DFT results

crystal & system & functional & remark & mean length of the stretching bonds [Å] \\
\hline
α-cristobalite SiO2(101) surface with 4.9 single silanol groups per nm² & band of the O-H stretch of hydrogen-bonded OH bonded to Si (the higher in wavenumber of 2 such; one mode per cell) at the reacting site after the step O-H* + SiMe3(NEt2) → O-SiMe2(NEt2)* + CH4, cell covering 1.6 square nanometres & rev-vdW-DF2 & the product may have lower forms & 0.989 \\
Ru(0001)-(2×2)-O (hcp hollow, 1/4 ML) & band of the C-C stretch of CH bonded to two C and Ru (the 3rd highest in wavenumber of 3 such; 3 modes per cell) at the reacting site after the step RuCp2 → C10H9Ru* + H* (RuCp2 dissociates at a C-H bond of a ring), cell covering 1.0 square nanometres & PBEsol & the product may have lower forms & 1.443 \\
β-Si3N4(0001) (NH2: 6.0 nm⁻², NH: 6.0 nm⁻²) & band of the Si-N stretch of NH2 bonded to Hf and Si (the higher in wavenumber of 2 such; 3 modes per cell) at the reacting site after the step N-H* + HfBr4 → N-HfBr3* + HBr, cell covering 1.5 square nanometres & rev-vdW-DF2 & the product may have lower forms & 1.763 \\
clean Mo(110) surface & band of the antisymmetric Mo-C stretch of C bonded to three Mo, O and W (the 3rd highest in wavenumber of 3 such; one mode per cell) at the reacting site after the step W(CO)6 → W(CO)5* + CO*, cell covering 1.1 square nanometres & rev-vdW-DF2 & the product may have lower forms & 2.215 \\
slab of Si(001) with an otherwise unterminated 2×1 surface & band of the Si-Cl stretch of Cl bonded to Si (one mode per cell) at the reacting site before the step Cl* + H* → HCl(g) (at the two atoms of one dimer (Si-Cl and Si-H)), cell covering 2.4 square nanometres & rev-vdW-DF2 & - & 2.098 \\